## Mg3ZnO4 (space group Pmmm), +2.4% biaxial strain in the (001) plane, other dimensions held
PBEsol+D3(BJ) results
calculated lowest direct bandgap: 3.192 eV

## TaWSi2 (space group Amm2)
PET-OMat-S (machine-learned potential) results
lowest q = 0 optical phonon frequency ν_opt (minus sign if imaginary): 118.0 cm-1